First-principles data

Compound & Symmetry & Case & Method & Remark & Result \\
\hline
Be5Hf & P6/mmm & - & PET-OMAD-S (machine-learned potential) & without LO-TO splitting & highest zone-center phonon frequency 713 cm⁻¹ \\
K₃In₂Br₅ & I4/mmm & strained +1.12% in shear between [110] and [001] & PET-OMat-S (machine-learned potential) & - & energy relative to the unstrained cell 0.062 meV/atom; shear stress 0.049 GPa \\
Ba₄Pt₂ZnCuSb₄ & Imm2 & under uniaxial strain of -3% in the [001] direction & r2SCAN & - & lattice constant a 4.679 Å; lattice constant b 19.70 Å; lattice constant c 7.739 Å; density 7.240 g/cm³; mean distance to the nearest neighbour 2.877 Å; shortest distance from Sb to its first shell of neighbours 2.586 Å \\
Be2CdHgTe4 & I-4 & - & HSE06 & without LO-TO splitting & highest zone-center phonon frequency 458 cm⁻¹ \\
Zn4SSeTe2 & Amm2 & - & OFR2 & - & volume 24 Å³ per atom \\
SrLa₂Te₂F₄ & I4/mmm & - & SevenNet-0+D3(BJ) (machine-learned potential) & - & formation energy -3.2 eV per atom \\
BaMg₂O₃ & Immm & at 4 GPa & HSE06 & - & calculated smallest direct gap 5.089 eV \\
VTe2 & P-3m1 & +3.6% shear strain between [1-100] and [0001] & mBEEF & doubtful: the cells may be in different spin or electronic states, so their differences needn't come from the stated change & density of states within about 0.2 eV of the Fermi level 0.648 states/eV per atom; mean Fermi velocity 2.833 10⁵ m/s; spin polarisation near the Fermi level 63.38 %; largest spin moment on one atom 1.826 μB \\
CaPdAlGe & R3m & - & PET-MAD-S 1.6 (machine-learned potential) & - & bulk modulus 70 GPa \\
Zr₄N₃ & Cmmm & - & r2SCAN+D3(BJ) & - & formation energy -1.8 eV per atom \\
NaSnP & P3m1 & - & PBEsol & - & volume 25 Å³ per atom \\
CdAl₂Se₃Te & P1 & - & PBEsol & - & bulk modulus 35 GPa \\